crystal, space group, case, functional, remark, result
Pb2CdSnSe4, R-3m, "neutral interstitial copper (Cu_i), 32-atom supercell, elemental reference states", vdW-DF3-opt1, doubtful: it includes the strain energy of another functional's geometry, formation energy 0.87 eV
TaCoNiSi3, R3m, -, hybrid DFT (HSE06), -, density of states within about 0.4 eV of the Fermi level 0.144 states/eV per atom
LiRhSe2(10-10) surface, P-3m1, 16.3 Å slab, hybrid DFT (HSE06), -, calculated smallest direct gap 0.816 eV
Ba4MnCuSi6, Fmm2, -, DFT-PBEsol, not the ground state, volume 24.7 Å³ per atom
Li2TeI6, R-3, "freestanding sheet, 2-layer slab", HSE12s, -, calculated smallest direct gap 2.745 eV; hole mass (harmonic mean over directions) 1.331 m_e
ordered HfS0.75SeTe0.25, P3m1, "zirconium dopant on a hafnium site (Zr_Hf) (site 2 of 4), 6.25% Zr doping", r2SCAN+D3(BJ), -, lattice constant a 3.729 Å; lattice constant c 24.67 Å; mean distance from the doped site to its 6 nearest neighbours 2.632 Å; change in volume per atom 0.033 %
UReB3, P63/mmc, "yttrium dopant on a uranium site (Y_U), 1 out of 6", DFT (r2SCAN), -, substitution energy 0.11 eV
WSnS4, Cm, "freestanding sheet, 4-layer slab", DFT (LDA), -, density of states within about 0.2 eV of the Fermi level 0.345 states/eV per atom
Y6MnAs2, P31m, "phosphorus dopant on an arsenic site (P_As), 1 out of 6", DFT (r2SCAN), -, density of states within about 0.4 eV of the Fermi level 0.514 states/eV per atom; spin polarisation near the Fermi level 2.45 %; net spin moment of the cell 4.277 μB; largest spin moment on one atom 3.854 μB
B20 CoSi, P213, "Fe substituting for Si, 1 in 16", PBEsol+DMFT, -, largest lasting moment of a d shell in the paramagnet 2.538 μB; largest instantaneous moment of a d shell 2.759 μB
Pb3SeTe2(001) surface, Immm, 20.1 Å slab, DFT (r2SCAN), -, surface energy 0.36 J/m²
Co3PdNi, R3m, "iron dopant on a cobalt site (Fe_Co) (next to 9 Co and 3 Ni), 16.7% Fe doping", rev-vdW-DF2, -, density of states within about 0.4 eV of the Fermi level 1.153 states/eV per atom; spin polarisation near the Fermi level -56.43 %; largest spin moment on one atom 2.511 μB
ZrTiIr, C2/m, "hafnium dopant on a zirconium site (Hf_Zr), 1 out of 12", MACE-MPA-0 (machine-learned potential), -, substitution energy -0.09 eV
Hf3PtSe8, C2/m, -, HSE06+D3, -, mean spacing of the layers 6.352 Å
Pd8SbSe2, C2/m, -, DFT (LDA), -, density of states within about 0.4 eV of the Fermi level 0.547 states/eV per atom
ordered Sr0.5Ca0.5ZnO2, Pmn21, -, DFT (r2SCAN), -, electron effective mass 0.35 electron masses